DFT results

At the B3LYP-D4/C-PCM level, intermediate IM2 in the attack of H3PO4 on Sc(OH)F(H2O)-OSc(OH)2(H2O) (a molecular model of Sc2O3) leading to Sc–O cleavage in water (3 further explicit waters, etchant at 1 mol/L, a path on which the metal first binds the new group; at this point: with the bond whole and a new group other than water on the metal) shows an interatomic distance r(Sc-O) for the bond to the departing group of 2.092 angstrom.